Rhenium on the tantalum sublattice at the γus configuration for (110) slip by 1/2[11̄1] in Ta (#229) was studied in RPBE on r²SCAN geometries (remark: not checked against measurements), where its segregation energy at the site closest to the fault plane (negative = bound) equals 0.308 eV and its minimum segregation energy among sites near the fault, negative if attractive equals 0.005 eV.

Within r²SCAN, O substituting for Si at the (110) antiphase boundary in SiC (#216) (after a lateral shift from the ideal structure, charge state 0) (remark: not checked against measurements) is found to have a segregation energy at the site closest to the fault plane (negative = bound) of -4.220 eV.

Within RPBE on rescaled rev-vdW-DF2 geometries, the Al(111) slab with a single Co-for-Al substitution at 2.4 Å depth (remark: the same calculation in rev-vdW-DF2 missed its lab check on pure metals; a lower magnetic state may have been missed; reference state: a lower magnetic state may have been missed) is found to have an impurity segregation energy, E(this site) − E(same site type 4.7 Å deep) of 0.12 eV.

the NiSi(111) slab with one Hf atom substituted at the Ni site 0.5 Å below its Ni/Si-terminated surface (c > a > b cell setting) was studied in BEEF-vdW on rescaled rev-vdW-DF2 geometries (remark: the same calculation in rev-vdW-DF2 missed its lab check on pure metals; metastable, as a structure with a displaced host atom lies lower; reference state: metastable, as a structure with a displaced host atom lies lower), where its impurity segregation energy, E(this site) − E(same site type 4.0 Å deep) equals -1.58 eV.

Co-substituted Ru(0001) (one host atom replaced in the top layer) was studied in rev-vdW-DF2 (remark: this method missed its lab check on pure metals; reference state: a lower magnetic state may have been missed), where its impurity segregation energy, E(this site) − E(same site type 4.2 Å deep) equals -0.20 eV.

Within r²SCAN, Cu substituting for Zn at the (111) coherent twin boundary in ZnSe (#216) (rotational twin, charge state -1) (remark: not checked against measurements) is found to have a dopant segregation energy at the site closest to the fault plane, taken from the side of the polar fault with the lower dopant energy, negative values meaning segregation is favored of 0.010 eV and a dopant segregation energy at the most favorable site near the fault, taken from the side of the polar fault with the lower dopant energy, negative values meaning segregation is favored of 0.000 eV.

Bismuth on the niobium sublattice at the γus configuration for (110) slip by 1/2[11̄1] in Nb (#229) was studied in r²SCAN (remark: not checked against measurements), where its segregation energy at the site closest to the fault plane (negative = bound) equals -0.002 eV and its Δγ per 1% of sites (dilute random solution estimate) equals 16.9 mJ/m².

H interstitial at the (111) intrinsic stacking fault in Cu (#225) was studied in r²SCAN (remark: not checked against measurements), where its segregation energy at the lowest-energy site in the fault (negative = bound) equals -0.055 eV.

Si_Ga at the ISF on the (111) plane in GaAs (#216) (in the q = +1 charge state) was studied in PBEsol on rescaled r²SCAN geometries (VASP) (remark: not checked against measurements; uncertain by about 0.005 eV from the potential step across the fault), where its dopant segregation energy at the site closest to the fault plane, taken from the side of the polar fault with the lower dopant energy, negative values meaning segregation is favored equals -0.010 eV and its dopant segregation energy at the most favorable site near the fault, taken from the side of the polar fault with the lower dopant energy, negative values meaning segregation is favored equals -0.014 eV.

the C_W defect 1.2 Å beneath the Si-terminated surface of tetragonal WSi₂(112) (off-site relaxation of C) was studied in rev-vdW-DF2 (remark: this method missed its lab check on pure metals; a host atom moved far off its site; metastable, as a structure with a displaced host atom lies lower; reference state: metastable, as a structure with a displaced host atom lies lower), where its impurity segregation energy, E(this site) − E(same site type 5.1 Å deep) equals -1.67 eV.

Within BEEF-vdW on rescaled rev-vdW-DF2 geometries, one copper atom substituting for nickel in the uppermost plane of the nickel-terminated (100) face of delta-Ni₂Si (c > a > b cell setting) (remark: the same calculation in rev-vdW-DF2 missed its lab check on pure metals) is found to have an impurity segregation energy, E(this site) − E(same site type 4.4 Å deep) of -0.58 eV.

Within r²SCAN (VASP), Ga_Si at the ISF on the (111) plane in Si (#227) (q = 0, including its carrier, as in heavily doped material) (remark: not checked against measurements; may be wrong, to judge by measurements) is found to have a segregation energy at the site closest to the fault plane (negative = bound) of -0.119 eV.

N_Ge at the ISF on the (111) plane in Ge (#227) (q = 0, including its carrier, as in heavily doped material) was studied in r²SCAN (VASP) (remark: not checked against measurements), where its segregation energy at the site closest to the fault plane (negative = bound) equals -0.049 eV.

Within PBEsol on r²SCAN geometries, sulfur on the rhodium sublattice at the γus configuration for (111) slip by 1/6[112̄] in Rh (#225) (remark: not checked against measurements; a lower structure may be missing) is found to have a segregation energy at the site closest to the fault plane (negative = bound) of -0.357 eV.

Within PBEsol on r²SCAN geometries, the P vacancy at the antiphase boundary on (110) in InP (F-43m) (after sliding sideways from the ideal structure, charge +1) (remark: not checked against measurements) is found to have a segregation energy at the site closest to the fault plane (negative = bound) of -0.489 eV.

Manganese on the molybdenum sublattice at the γus configuration for (112) slip by 1/2[111̄] in Mo (#229) was studied in RPBE on r²SCAN geometries (remark: not checked against measurements), where its segregation energy at the site closest to the fault plane (negative = bound) equals -0.339 eV.

Aluminum on the titanium sublattice at the γus configuration for (110) slip by 1/2[11̄0] in TiN (#225) was studied in PBEsol on r²SCAN geometries (remark: not checked against measurements), where its segregation energy at the site closest to the fault plane (negative = bound) equals 0.026 eV and its minimum segregation energy among sites near the fault, negative if attractive equals -0.059 eV.

Substitutional As solute on the N site at the (0001) deformation fault (I2) in GaN (#186) (in the q = 0 charge state) was studied in PBEsol on r²SCAN geometries (remark: not checked against measurements), where its segregation energy at the site closest to the fault plane (negative = bound) equals -0.082 eV.

Within r²SCAN, Cr substituting for Al at the (112) antiphase boundary in NiAl (#221) (R = 1/2[111̄]) (remark: not checked against measurements; this method probably overstates the magnetism) is found to have a segregation energy at the site closest to the fault plane (negative = bound) of -0.307 eV.

Zr on Ru's site at the top of the slip by [001] on (110) in RuAl (Pm-3m) was studied in PBEsol on r²SCAN geometries (remark: not checked against measurements; the reference site may not be converged; the straight path's top, though a path that relaxes sideways is lower), where its segregation energy at the site closest to the fault plane (negative = bound) equals -0.630 eV.

Mn on Ir's site at the antiphase boundary on (110) in IrAl (Pm-3m) (with a shift of 1/2[1-11], after sliding sideways from the ideal structure) was studied in PBEsol on r²SCAN geometries (remark: not checked against measurements; the reference site may not be converged; a structure wasn't relaxed in its final electronic state; the guest's magnetic state differs between sites), where its segregation energy at the site closest to the fault plane (negative = bound) equals 0.551 eV.

Interstitial copper at a coherent (111) twin boundary in C (#227) (in the q = +1 charge state) was studied in r²SCAN (remark: not checked against measurements), where its segregation energy at the lowest-energy site in the fault (negative = bound) equals -1.151 eV.

B substituting for one Nb atom at a depth of 1.2 Å in Si-terminated NbSi₂(101̄2) (off-site relaxation of B) was studied in r²SCAN+rVV10 on rescaled rev-vdW-DF2 geometries (remark: the same calculation in rev-vdW-DF2 missed its lab check on pure metals; metastable, as the impurity lies lower away from the site; reference state: metastable, as the impurity lies lower away from the site), where its impurity segregation energy, E(this site) − E(same site type 4.1 Å deep) equals -1.67 eV.

Within r²SCAN+rVV10 on rescaled rev-vdW-DF2 geometries, C in place of one Ir atom 0.6 Å below the Si-terminated IrSi(011) surface (axes b < a < c, C relaxes off the site) (remark: the same calculation in rev-vdW-DF2 missed its lab check on pure metals; reference state: a whole plane shifted sideways, so it may depend on the slab's size) is found to have an impurity segregation energy, E(this site) − E(same site type 3.5 Å deep) of -0.21 eV.